DD-RSH-CAM predicts that an interstitial P atom in GeAsSe [Pnna, orthorhombic] has a distance from the P atom to its nearest neighbour, As (charge +1) of 2.33 Å, a distance from the P atom to its nearest neighbour, Se (charge 0) of 2.24 Å and a distance from the P atom to its nearest neighbour, Se (charge -1) of 2.22 Å.